Computed values

r2SCAN+rVV10 on r2SCAN geometries gives one impact of a neutral 35 eV Ar atom on uncovered TiN(100) substrate (impinging along the normal 0.1 Å from the top atom (N), path 0.10 Å from N at the top and 0.10 Å from Ti sunk 2.2 Å below the top, 0 K substrate, snapshot at maximum force on the projectile) (remark: not checked against measurements; one trajectory, not a mean) a PE vs. resting slab + distant projectile of 17.55 eV. r2SCAN+rVV10 on r2SCAN geometries gives one impact of a neutral 50 eV Ar atom on uncovered MgO(100) substrate (incident along the normal, aimed at a point 0.1 Å from the middle of the widest gap between the top atoms, on a line that passes 1.40 Å from O at the top and 1.45 Å from Mg at the top, slab at 0 K, at the moment of the greatest force on the projectile) (remark: not checked against measurements; one trajectory, not a mean) a PE vs. resting slab + distant projectile of 18.77 eV. r2SCAN+rVV10 on r2SCAN geometries predicts that one impact of a neutral 50 eV Ar atom on rearranged form of bare β-Si3N4(0001) (incident along the normal, aimed at a point 0.1 Å from the middle of the widest gap between the top atoms, on a line that passes 0.24 Å from N 1.7 Å below the top and 1.54 Å from Si 1.9 Å below the top, slab at 0 K, at the moment of the greatest force on the projectile) (remark: not checked against measurements; one trajectory, not a mean) has a PE vs. resting slab + distant projectile of 12.34 eV. RPBE on r2SCAN geometries gives one impact of a neutral 75 eV Ar atom on fluorinated monoclinic HfO2(-111), with 18.3 F per nm² (incident along the normal, aimed at a point 0.1 Å from the middle of the widest gap between the top atoms, on a line that passes 1.73 Å from F 1.0 Å above the top and 1.85 Å from F 0.3 Å above the top, slab at 0 K, at the moment of the greatest force on the projectile) (remark: not checked against measurements; one trajectory, not a mean) a PE vs. resting slab + distant projectile of 55.40 eV. DFT-r2SCAN gives one impact of a neutral 25 eV Kr atom on clean (110) surface of molybdenum (incidence: normal, aim offset: 0.1 Å from the highest Mo, impact parameters: 0.10 Å (Mo, top) and 1.47 Å (Mo, 2.1 Å below top), slab: 0 K, frame: max. force on projectile) (remark: not checked against measurements; one trajectory, not a mean) a PE vs. resting slab + distant projectile of 14.85 eV. PBEsol on r2SCAN geometries predicts that one impact of a neutral 50 eV Ar atom on restructured form of amorphous Al$_2$O$_3$ with F (normal incidence, aimed 0.1 Å from the highest atom (F), path passing 0.07 Å from F 1.3 Å above the top and 0.98 Å from Al at the top, slab at 0 K, at peak force on the projectile) (remark: not checked against measurements; one trajectory, not a mean; a learned potential made the glass) has a PE vs. resting slab + distant projectile of 18.49 eV. PBEsol on r2SCAN geometries gives one impact of a neutral 5 eV F atom on chlorine-terminated silicon (100) in the 2×1 reconstruction (one Cl at each end of every dimer) (along the normal, straight-in line passing 1.91 Å from Si (z = −1.2 Å) and 0.14 Å from Si (z = −2.5 Å), z from the top, slab at 0 K, when the projectile feels its largest force) (remark: not checked against measurements; one trajectory, not a mean) a PE vs. resting slab + distant projectile of 1.46 eV. DFT-r2SCAN gives one impact of a neutral 25 eV He atom on bare W(100) (incident along the normal, on a line that passes 1.86 Å from W at the top and 1.99 Å from W at the top, slab at 0 K, at the moment of the greatest force on the projectile) (remark: not checked against measurements; one trajectory, not a mean) a PE vs. resting slab + distant projectile of 22.43 eV. PBEsol on r2SCAN geometries gives one impact of a neutral 50 eV Ar atom on single-silanol α-cristobalite SiO$_2$(101) (4.9 nm⁻²) dosed with 2.5 nm⁻² HF (at normal incidence, lateral offsets 1.30 Å from O (1.1 Å down from the top) and 0.26 Å from Si (2.1 Å down from the top), surface at 0 K, at F$_{max}$ on the projectile) (remark: not checked against measurements; one trajectory, not a mean) a PE vs. resting slab + distant projectile of 25.10 eV. PBEsol on r2SCAN geometries gives one impact of a neutral 5 eV Cl atom on isolated h-BN monolayer (incident along the normal, aimed at a point 0.1 Å from the highest B atom, on a line that passes 0.10 Å from B at the top and 1.38 Å from N at the top, slab at 0 K, at the moment of the greatest force on the projectile) (remark: not checked against measurements; one trajectory, not a mean) a PE vs. resting slab + distant projectile of 2.41 eV. PBEsol on r2SCAN geometries gives one impact of a neutral 25 eV Ar atom on H-covered Si$_{0.5}$Ge$_{0.5}$(100)(2×1) (two H per dimer, one on each atom) (θ$_i$ = 0°, b = 0.67 Å from H at +1.4 Å and 1.18 Å from Ge at 0 Å relative to the top, T$_{slab}$ = 0 K, at max force on the projectile) (remark: not checked against measurements; one trajectory, not a mean) a PE vs. resting slab + distant projectile of 8.73 eV. DFT-r2SCAN predicts that one impact of a neutral 5 eV H atom on monolayer WSe$_2$ (incidence along the surface normal, lateral distance 0.51 Å to an Se at the top and 1.48 Å to a W 1.7 Å below the top, slab temperature 0 K, at peak projectile force) (remark: not checked against measurements; one trajectory, not a mean) has a PE vs. resting slab + distant projectile of 3.63 eV.